| formula | symmetry | case | method | remark | result |
|---|---|---|---|---|---|
| Pt(MeCp)Me3 adsorbed on bare MgO(100) | - | coverage 0.71 per nm², intact | r2SCAN+rVV10 | - | deformation energy of the surface 0.02 eV; deformation energy of the adsorbate 0.04 eV; interaction energy of the deformed adsorbate and surface -0.78 eV; nonlocal dispersion term of the adsorption energy -0.46 eV |
| w-Al0.67Sc0.33N:Gd with Gd at 16.7% of cation sites | - | cell and ions relaxed to zero stress, one Al24Sc16Gd8N48 SQS cell, single ferroelectric domain | r2SCAN meta-GGA | the same calculation in r2SCAN+rVV10 missed its lab check | piezoelectric constant d33 31.0 pm/V; piezoelectric constant d31 -11.9 pm/V; piezoelectric constant d15 -2.9 pm/V; piezoelectric constant d33,f of a clamped film (along c) 14.45 pm/V |
| additional manganese atom in the amorphous SiO2 matrix | - | mean over the most stable site of each cell | HSE06 on r2SCAN geometries | not checked against measurements; a learned potential made the glass; inside a band | transition level above valence band (+3/+2) -0.91 eV |
| sapphire (Al2O3) | - | V_{O}, charge -1, spin 1/2, about C1 symmetry, nucleus: O with 3 Al at 1.78 to 1.87 Å, 4.47 Å from the atom with the most spin | HSE06 hybrid DFT | this charge is never the stable one | principal ¹⁷O hyperfine value (smallest in size) -87.7 MHz; principal ¹⁷O hyperfine value (middle in size) -87.9 MHz; principal ¹⁷O hyperfine value (largest in size) -110 MHz; core-polarization part of the isotropic ¹⁷O hyperfine coupling 4.43 MHz |
| SiI3CH3 on the Si-terminated (021) facet of TiSi2 in the C49 structure (axis convention a < c < b) | - | - | detailed balance with unit sticking on optB88-vdW//rev-vdW-DF2 | the same calculation in rev-vdW-DF2 missed its lab check on binding energies | log10 of the desorption rate constant in s⁻¹ (200 °C) 10.9; log10 of the desorption rate constant in s⁻¹ (300 °C) 11.9; log10 of the desorption rate constant in s⁻¹ (400 °C) 12.6 |
| solid C3H6Cl6Ge3 (SMILES [Cl][Ge]1([Cl])[CH2][Ge]([Cl])([Cl])[CH2][Ge]([Cl])([Cl])[CH2]1) | - | molecular crystal, SG P-1, 2 f.u./primitive cell, hypothetical packing modeled on the Si analog | r2SCAN-D4//rev-vdW-DF2 | the same calculation in rev-vdW-DF2 missed its lab check on differences between like compounds | static sublimation energy (no vibrations) 101.8 kJ/mol; sublimation enthalpy at 298 K 97.2 kJ/mol; D4 dispersion part of the static sublimation energy 63.3 kJ/mol |
| amorphous WO3 with an OH density of 4.1 nm⁻², as a model of native W oxide | - | bis(ethylcyclopentadienyl)ruthenium adsorbed on a full inhibitor layer of trimethoxy(propyl)silane (bound by Si(nPr)(OMe)3 + H* → SiC5H13O2* + CH4O; 2.0 per nm²), less one molecule per cell,, 1.46 nm² supercell | rev-vdW-DF2//r2SCAN+rVV10 | not checked against measurements; one patch of a glass that a learned potential made | molecular adsorption energy (negative if bound) -1.00 eV |
| InGaZnO4 in the amorphous state | - | O atom (neighbours Ga at 1.97 Å (which has 4 O), Ga at 1.99 Å (4 O), Ga at 2.02 Å (4 O), Zn at 2.20 Å (5 O); 2.43 Å from the defect) at an O vacancy (charge +2; the missing O was bonded to 1 Ga and 2 Zn; nearest metals Zn at 1.9 Å, Ga at 2.1 Å, Zn at 2.6 Å, Zn at 2.8 Å and Zn at 3.3 Å), broadening of 1 eV, energy axis shifted so the ZnO peak matches experiment | r2SCAN with a full core hole | such values missed their lab check; a learned potential made the glass | onset of the O K-edge absorption (where the cross-section reaches 0.25 Mb) 532.47 eV; centroid of the O K-edge absorption (over 528 to 548 eV) 538.59 eV; peak energy of the O K-edge absorption (1st of 3 peaks) 533.8 eV; peak energy of the O K-edge absorption (2nd of 3 peaks) 539.4 eV; peak energy of the O K-edge absorption (3rd of 3 peaks) 543.5 eV |
| gas-phase abstraction Ru(EtCp)2 + H → Ru(cyclo[C(CHCH3)CHCHCHCH])(EtCp) + H2 | - | - | ωB97M-V//ωB97X-D3(BJ) | this method missed its lab check on activation energies | activation enthalpy at 298 K (from separated reactants, doublet path) 23.1 kJ/mol |
| hydroxylated m-ZrO2(-111) surface (4.5 bridging OH/nm²) | - | reaction [C4H8O]H* + HfCl4 → [C4H8O]HfCl3* + HCl at a full inhibitor layer of butanal (bound by butanal + H* → C4H9O*; 3.0 per nm²), less one molecule per cell,, 1.33 nm² supercell | r2SCAN+rVV10 | not checked against measurements; an unconfirmed saddle | transition-state energy (relative to the separated reactants) -0.53 eV; activation barrier (from the adsorbed state) 2.41 eV |
| single Ir atom on free-standing graphene with a six-atom vacancy (one ring removed) whose 6 edge atoms are each terminated by one H | - | at its adsorption site | r2SCAN+rVV10 | this method missed its lab check | distance from the sheet's mid-plane 1.45 Å |
| porous methylated silica glass (SiCOH) containing two CH3 groups per three Si (modeled by Si27C18O45H54) | - | one Xe atom, lowest-energy site in one cell, centered 3.34 Å from the nearest atom of the pristine glass, shortest contact Xe–H 3.38 Å | PBE0-D3(BJ) on r2SCAN+rVV10 geometries | not checked against measurements; the glass is a bond-switching model | solution energy (from the free gas, negative if bound) -0.36 eV |
| clean Si(001)-2x1 | - | reaction SiHCl3(g) → SiHCl2* + Cl* (dissociative adsorption; the two halves go to the two atoms of one dimer) at whichever two nearby dimer atoms give the lowest path (bare Si and bare Si), 2.36 nm² surface cell | transition-state theory on rev-vdW-DF2//r2SCAN+rVV10 | r2SCAN+rVV10 missed its lab check on barriers; a barrierless path may exist | log10 of the rate constant of crossing the barrier in s⁻¹ (from the adsorbed state, 800 °C) 11.1; log10 of the rate constant of crossing the barrier in s⁻¹ (from the adsorbed state, 1000 °C) 11.2 |
| H atom transfer from adsorbed CH3CH(CH3)CH3 to the Al-terminated Al3Ta(110) surface, leaving CH3CH(CH2)CH3* | - | - | optB88-vdW//rev-vdW-DF2 | not checked against measurements | reaction energy (each species adsorbed separately) 0.57 eV |
| α-cristobalite SiO2(101) slab with single (Q3) silanols at a coverage of 4.9 nm⁻² | - | O atom (bonded to C and Al; accepting an H bond from O; one of 2 alike) of intact adsorbed Al(OiPr)3, coverage 0.61 × 10¹⁴ cm⁻² | r2SCAN on r2SCAN+rVV10 geometries | - | Bader charge of O (ground state) -1.37 e; Bader charge of O (with the core hole, counting its charge) -0.77 e; adsorbate's gain of Bader electrons with the core hole (which overstates the charge transfer) 0.09; range of the initial-state O 1s shifts over the like atoms (highest less lowest) 0.15 eV |
| non-crystalline Si3N4 with areal densities of 4.3 fluorine atoms/nm² and 4.3 NH groups/nm² | - | etch step (*N)2SiF2 + COF2(g) → (*N)SiF3 + *N(COF) (COF2 breaking the Si-N back bond; once the site has reacted with 1 HF), at the silicon atom that originally has 1.58 and 1.58 Å Si-F bonds and 1.72 and 1.74 Å Si-N bonds, losing the 1.72 Å bond, 1.16 nm² per cell | transition-state theory on rev-vdW-DF2//r2SCAN+rVV10 | r2SCAN+rVV10 missed its lab check on barriers; its edge-sharing tetrahedra may be unusually reactive; one patch of a glass that a learned potential made; one site of one small amorphous model; the surface is metastable, as it has a lower form | log10 of the rate of crossing the barrier in s⁻¹ (from the gas at 1 Torr, per free site, 25 °C) -8.7; log10 of the rate of crossing the barrier in s⁻¹ (from the gas at 1 Torr, per free site, 250 °C) -5.0; log10 of the rate of crossing the barrier in s⁻¹ (from the gas at 1 Torr, per free site, 600 °C) -2.8; log10 of the rate constant of crossing the barrier in s⁻¹ (from the adsorbed state, 25 °C) -3.5; log10 of the rate constant of crossing the barrier in s⁻¹ (from the adsorbed state, 250 °C) 2.5; log10 of the rate constant of crossing the barrier in s⁻¹ (from the adsorbed state, 600 °C) 5.7 |
| Ir | Fm-3m | Li substituting for Ir at the unstable stacking fault for 1/6[11-2] slip on (111) | RPBE on r2SCAN geometries | not checked against measurements | segregation energy (on the site nearest the fault plane, negative if bound) -0.118 eV |
| short-circuited Pd(001)/KNbO3(001)/Pd(001) capacitor with a tetragonal P4mm film | - | 16 cation planes thick, ending in NbO2 below and KO above, fcc Pd strained to fit the film, abrupt single-domain model, polarized toward the top interface | PBEsol on r2SCAN+rVV10 geometries | the same calculation in HSE06 missed its lab check; carriers spilled into the film in r2SCAN+rVV10, so barriers and fields reflect a pinned band edge, not the interface | electron barrier (interface that the polarization points away from) -0.15 eV; electron barrier (interface that the polarization points toward) 0.33 eV; hole barrier (interface that the polarization points away from) 1.70 eV; hole barrier (interface that the polarization points toward) 1.23 eV |
| gaseous Zr(NMe2)(OiPr)3 | - | - | PBE0-D3(BJ) | - | dipole moment 0.54 D; HOMO energy -5.97 eV; theoretical HOMO-LUMO gap 5.70 eV; zero-point energy 983.2 kJ/mol; standard entropy at 298 K 702 J/(mol K); harmonic wavenumber of the strongest infrared band 1196 cm-1 |
| monoclinic HfO2 | - | Na_{Hf}, N↑ − N↓ equivalent to 1 μB at q = 0 and 0 μB at q = -1, higher-lying local minimum at q = 0 | HISS | this method missed its lab check | transition level above valence band (0/-1) 1.65 eV; transition level below conduction band (0/-1) 4.92 eV |
| polar orthorhombic (Pca21) Hf0.5Zr0.5O2 with Gd on 12.5% of the cation sites, Ti on 6.25% of the cation sites and compensating vacancies on 3.12% of the O sites | - | stress-free, one quasi-random Hf13Zr13Gd4Ti2O62 cell, lowest unconstrained path found for polarization reversal in 32 formula units | r2SCAN+rVV10 | the polar phase is strongly distorted; 4f levels left out | volume per cation site (at the transition state) 34.26 Å³; theoretical band gap (at the transition state) 3.47 eV |
| AlN(10-10) with full NH2 coverage of the surface Al sites and full H coverage of the surface N sites (one per site) | - | reaction N-H* + AlMe3 → N-AlMe2* + CH4 (first ligand exchange), 0.93 nm² surface cell | r2SCAN+rVV10 | not checked against measurements | adsorption energy before reaction (negative if bound) -1.47 eV; reaction energy (from the separated reactants to the separated products, at the best site found) -2.60 eV |
| amorphous multicomponent oxide with In, Ga and Zn cations in a mole ratio of 2:2:1 | - | O atom (bonded to 3 In and 1 Ga; 3.92 Å from the defect) at interstitial H (charge +1; as a hydroxyl; nearest metals Zn at 2.4 Å, Zn at 2.4 Å, In at 2.7 Å, In at 3.4 Å and Ga at 3.5 Å) | r2SCAN meta-GGA | not checked against measurements; a learned potential made the glass; without the cell's charged background, about 0.2 eV higher per unit of positive charge; with the core hole its sign may differ | initial-state O 1s binding-energy shift (relative to its element's mean in the defect-free film) 0.14 eV; initial-state O 1s binding-energy shift (relative to the same atom without the defect) 0.13 eV |
| reactant complex of the gas-phase abstraction Ir(MeCp)(chd) + Cl → Ir(cyclo[C(CH2)CHCHCHCH])(chd) + HCl | - | doublet; chd: 1,3-cyclohexadiene | PW6B95-D3(BJ)//ωB97X-D3(BJ) | not checked against measurements | enthalpy at 298 K relative to the separated reactants -129.1 kJ/mol |
| gas-phase dissociative electron attachment e⁻ + SiBr(NMe2)2 → SiBr(NMe2) + NMe2⁻ | - | - | B2GP-PLYP-D3(BJ)//ωB97X-D3(BJ) | not checked against measurements | thermochemical threshold energy at 0 K 1.53 eV |
| polar orthorhombic (Pca21) ZrO2 with Mg on 9.38% of the cation sites and compensating vacancies on 4.69% of the O sites | - | stress-free, one quasi-random Zr29Mg3O61 cell | HSE06 hybrid DFT | not checked against measurements; a more distorted form of the stress-free polar phase is lower | mean optical permittivity 4.47 |
| Ti(HCl)(NH2) adsorbed on the N/Ti termination of TiN(100) | - | - | rev-vdW-DF2 | some starts fell apart, so it may be short-lived | net Bader charge on the adsorbate 0.10 e; work function change on adsorption (one adsorbate per 1.07 nm²) 0.06 eV; highest harmonic wavenumber of the adsorbate 3433 cm-1 |
| a-SiO2/a-InGaZnO4 stack | - | In atom (bonded to 6 O at 2.09 to 2.31 Å; 2.2 Å into the amorphous InGaZnO4 from the interface) in a stack | HSE06 ΔSCF | atoms' shifts narrowly missed their lab check; one small model of the interface | core-level In 3d binding-energy shift (relative to the mean line inside the amorphous InGaZnO4) 0.44 eV |
| the aqueous cleavage of the Si-Si bond of SiH3-SiH3 (a cluster model of silicon) by HF2⁻ | - | 3 further explicit waters, etchant at 1 mol/L, associative path | LC-ωPBE-D3(BJ)/SMD//B3LYP-D4 | this method missed its lab check; no saddle was found, so a constrained structure stands in for it; in ωB97M-V/SMD it lies below a neighboring minimum, so is no barrier from that side | Gibbs energy of the second transition state relative to the separated reactants (Si-Si breaks, 25 °C) 112.1 kJ/mol |
| a Si dangling bond (backed by two Si and one O) near the interface of HfO2/SiO2 on Si(001) | - | 0.6 Å into the Si from interface 1, the upper (001) face of Si against SiO2, total charge 0, reaction: Si-F + H2O → Si-OH + HF | r2SCAN+rVV10 | one path at one site in one model; not checked against measurements | forward barrier 1.20 eV; reverse barrier 2.72 eV; reaction energy (final less initial state) -1.52 eV |
| bare Al(111) | - | Cl atom (in Cl2MoO; bonded to Mo, and to Al of the surface) of the adsorbed product of the step MoO2Cl2 → MoOCl2* + O*, coverage 0.91 per nm² | r2SCAN+rVV10 | the product may have lower forms | bond length Cl-Mo 2.55 Å; bond length Cl-Al (to the surface) 2.40 Å; height above the adsorbate-free surface's top heavy atom 2.5 Å |
| amorphous multicomponent oxide with In, Ga and Zn cations in a mole ratio of 1:2:1 | - | O atom (bonded to 1 In and 2 Ga; 3.73 Å from the defect) at interstitial H (charge -1; as H on metal; nearest metals In at 1.8 Å, In at 2.6 Å, In at 3.2 Å, In at 3.4 Å and Ga at 3.4 Å) | r2SCAN meta-GGA | not checked against measurements; a learned potential made the glass; usually not the lowest form at this charge; without the cell's charged background, about 0.2 eV higher per unit of positive charge; with the core hole its sign may differ | initial-state O 1s binding-energy shift (relative to its element's mean in the defect-free film) 0.26 eV; initial-state O 1s binding-energy shift (relative to the same atom without the defect) 0.28 eV |